formula & space group & functional & remark & B/G ratio & compressional wave velocity [km s⁻¹] & S-wave velocity V$_S$ [km s⁻¹] & Debye sound velocity v$_D$ [km s⁻¹] & characteristic Debye temperature Θ [K] & minimum lattice thermal conductivity [W/mK] \\
\hline
Y$_3$Mg$_3$CuGaAl & P$\bar{6}$ & r2SCAN & metallic, and in good metals electrons carry most of the heat & 1.51 & 5.39 & 3.20 & 3.54 & 374 & 0.82 \\
Ca3Zn8Al3 & Immm & r2SCAN & metallic, and in good metals electrons carry most of the heat & 1.65 & 5.03 & 2.91 & 3.23 & 364 & 0.86 \\
GaV$_2$O$_5$ & P$\bar{1}$ & r2SCAN+U & - & 2.31 & 8.07 & 4.23 & 4.73 & 648 & 1.9 \\
Pd$_4$InAl$_3$ & R3 & r2SCAN & metallic, and in good metals electrons carry most of the heat & 2.66 & 5.22 & 2.61 & 2.93 & 351 & 0.94 \\